According to LDA, Cd2ZrTiO4S2 (I4mm) has a lowest optical-branch frequency at the BZ center (negative for an imaginary mode) of -170.2 1/cm.